A neutral Ge vacancy defect (Vac_Ge) (site 3 of 6) in triclinic Sn2Ge6SeTe7 (P1) (32-atom cell, from the pure elements) was studied in MACE-MPA-0 (machine-learned potential), where its formation energy equals 0.1 eV. Within hybrid DFT (HSE06), the (11-20) surface of LaAu2ZnGa2 (P-3m1) (8.8 Å film) is found to have an average DOS within approximately ±0.2 eV of the Fermi level of 0.509 states/eV per atom. A substitutional Mo impurity at the Zn site (Mo_Zn) in LN-type zinc metatitanate (1 in 8) was studied in mBEEF, where its total spin moment ms of the cell equals 1.999 Bohr magnetons. Cd substituting for Sc (site 1 of 2) in Lu3ScO6 (R-3) (1 in 4) was studied in DFT (r2SCAN), where its unit-cell parameter a equals 9.320 angstrom, its unit-cell edge length c equals 10.88 angstrom, its mean dopant–neighbour distance over the 6 closest atoms equals 2.217 angstrom and its volume change per atom equals 1.088 %. a (10-10)-oriented hexagonal Al3Au2RhHf3 surface (P-62m) (5.8 Å film) was studied in PET-MAD-S 1.6 (machine-learned potential), where its surface energy γ equals 2.1 J m-2. monoclinic CdMg2O3 (C2/c) was studied in DFT (PBEsol), where its Voigt–Reuss–Hill shear modulus equals 84.09 GPa, its VRH-averaged elastic modulus E equals 212.9 GPa, its Voigt-Reuss-Hill Poisson ratio ν_VRH equals 0.266, its polycrystalline P-wave velocity equals 6.984 km s⁻¹, its aggregate shear-wave velocity VS equals 3.945 km s⁻¹ and its θD from the mean sound velocity equals 592.7 K. The (110) surface of Ni3Ga2Al (P4/mmm) (4.0 Å film) was studied in hybrid DFT (HSE06), where its calculated band gap equals 0.0 eV. Within DFT (PBEsol), orthorhombic NbTa3N4 (Imm2) is found to have a mean atomic volume of 11 Å3/atom. A neutral native Cu interstitial (Cu_i) in tetragonal CuRb2F5 (P4/mmm) (32-atom cell) was studied in DFT (PBEsol), where its calculated widest band gap in the vicinity of the Fermi level equals 2.920 eV and its calculated E_gap (HOMO-LUMO) equals 0.000 eV. Within hybrid DFT (HSE06), a thin film exposing the (11-20) face of In4P3Sb (about 11 Å thick ({110} on the underlying cubic axes), with As for the outermost Sb) is found to have a calculated band gap of 1.3 eV. cubic BiZnTi6 (Pm-3) was studied in SG4, where its average DOS within approximately ±0.4 eV of the Fermi level equals 1.421 states/eV per atom. hexagonal RhLa2As2 (P63/mmc) was studied in DFT (r2SCAN), where its average DOS within approximately ±0.4 eV of the Fermi level equals 0.579 states/eV per atom. A substitutional Ge impurity at the As site (Ge_As) in tetragonal Ir2BaBAs (I4mm) (1 in 5) was studied in r²SCAN-L, where its average DOS within approximately ±0.4 eV of the Fermi level equals 0.383 states/eV per atom. triclinic In2Na2AsP (P-1) was studied in hybrid DFT (HSE06), where its formation energy equals -0.4 eV/atom. Within DFT (PBEsol), a substitutional C impurity at the B site (C_B) in α-molybdenum diboride (1 in 16) is found to have an average DOS within approximately ±0.4 eV of the Fermi level of 0.460 states/eV per atom. A substitutional Co impurity at the Ni site (Co_Ni) in monoclinic NiFeSe4 (C2/m) (1 in 6) was studied in PBEsol+DMFT, where its largest screened d-shell local moment in the paramagnetic phase equals 1.413 Bohr magnetons and its largest instantaneous d-electron local moment equals 2.086 Bohr magnetons. monoclinic Y2OI2 (C2/m) was studied in vdW-DF-cx, where its calculated band gap equals 0.0 eV. Within DFT (r2SCAN), ε-Al8Fe5 is found to have a formation energy of -0.2 eV/atom. Within Stillinger-Weber (force field), monoclinic Hg3S2Se (Cc) is found to have a B0 of 62 GPa. cubic Co21B6Sn2 (Fm-3m) was studied in DFT (PBEsol), where its average DOS within approximately ±0.4 eV of the Fermi level equals 1.180 states/eV per atom, its spin polarisation of the electronic states near the Fermi level equals -38.74 % and its highest spin moment of any atom equals 1.718 Bohr magnetons. Within DFT (r2SCAN), Ga substituting for Ge (next to 1 Ge and 3 Si) in SnGeSi4 (P3m1) (1 in 6) is found to have an average DOS within approximately ±0.4 eV of the Fermi level of 0.077 states/eV per atom. triclinic InKIBr2 (P1) was studied in DFT (LDA), where its calculated band gap equals 1.1 eV. Within WC, orthorhombic HfPd5CoGe4 (Amm2) (remark: doubtful: it includes the strain energy of another functional's geometry) is found to have an alloy formation enthalpy from the P-6m2 parent compounds Co6HfGe4 and Pd6HfGe4 of 14.94 meV/atom. A substitutional Sc impurity at the Y site (Sc_Y) in tetragonal ZrY2N3 (I4/mmm) (1 in 10) was studied in DFT (LDA), where its average DOS within approximately ±0.4 eV of the Fermi level equals 0.188 states/eV per atom. a (11-20)-oriented rhombohedral Cu4Ag2Ni surface (R3m) (6.6 Å film) was studied in DFT (r2SCAN), where its net magnetic moment μ equals 0.1 Bohr magnetons per atom. orthorhombic GaLaSe2 (Pmn21) was studied in DFT (r2SCAN), where its unit-cell parameter a equals 4.333 angstrom, its lattice parameter b equals 7.828 angstrom and its unit-cell edge length c equals 5.915 angstrom. A neutral Nb-on-Mo antisite defect (Nb_Mo) (site 3 of 6) in orthorhombic Mo14NbTi (Cmmm) (32-atom cell) was studied in r²SCAN+SOC, where its average DOS within approximately ±0.4 eV of the Fermi level equals 0.524 states/eV per atom. tetragonal Zn2RuTi3 (P4/mmm) was studied in DFT (PBEsol), where its formation energy equals -0.4 eV/atom. Within DFT (r2SCAN), monoclinic In2Au3Ni4 (C2/m) is found to have a B0 of 159 GPa. Within DSH, a substitutional O impurity at the N site (O_N) in monoclinic Rb2TeN2 (C2/c) (1 in 12) is found to have a calculated widest band gap in the vicinity of the Fermi level of 2.974 eV, a calculated E_gap (HOMO-LUMO) of 2.974 eV, a total spin moment ms of the cell of 1 Bohr magnetons and a highest spin moment of any atom of 0.401 Bohr magnetons. Within DFT (r2SCAN), a neutral Nb-on-Co antisite in Nb3Co (Pm-3n) (32-atom cell) is found to have a mean radial displacement of the defect's first coordination shell (positive outward) of 0.045 angstrom and a largest host-atom relaxation distance of 0.045 angstrom. monoclinic NbZr5C5 (C2/m) was studied in hybrid DFT (HSE06), where its calculated band gap equals 0.0 eV.